Calculated properties

ordered Mg$_{0.5}$Zn$_{0.5}$S$_{0.5}$Se$_{0.5}$ (11$\bar{2}$0) surface in P3m1, No. 156, 10.1 Å film
functional: LDA
remark: doubtful: it includes the strain energy of another functional's geometry
γ$_{surf}$: 0.5 J m⁻²

PdSb$_2$ (001) surface in C2/c, No. 15, 9.0 Å film
functional: PBEsol
work function φ: 4.5 eV

MgZn4O5 in Cm, N substituting for O (site 5 of 5), 6.67% N
functional: PBEsol
remark: doubtful
calculated largest energy gap near the Fermi level: 0.830 eV
calculated electronic gap between occupied and empty levels: 0.000 eV
observed: Zn0.8Mg0.2O (alloy, wurtzite, P63mc): optical gap 3.75 eV (film, 300 K, nominal composition, Mg fraction 0.1725 by EDX, Tauc plot of absorption)

ordered MoSe$_{1.5}$Te$_{0.5}$ in Pmc2$_1$, No. 26, freestanding sheet, 1 layer
functional: PBE+D3(BJ)
remark: doubtful
electron affinity (EA): 3.5 eV

Ag$_4$MgPb$_3$Pt$_4$ in Pmm2, No. 25
functional: EAM (force field)
remark: doubtful: it relaxed to a cell whose proportions differ from the given one's by over 8%
K$_0$: 91 GPa

Ge$_3$O$_8$Ti in Imm2, No. 44
functional: MACE-MPA-0 (machine-learned potential)
ΔE$_f$: -2.0 eV per atom

HgTe (110) surface in F$\bar{4}$3m, No. 216, 11.6 Å film
functional: SevenNet-l3i5 (machine-learned potential)
γ$_{surf}$: 0.1 J m⁻²

CNNbTa (11$\bar{2}$0) surface in R3m, No. 160, 9.4 Å film
functional: PBEsol
mean distance to the closest neighbouring atom: 2.100 Å
distance between the top and bottom atomic planes of the slab: 7.790 Å
min. internuclear distance: 2.030 Å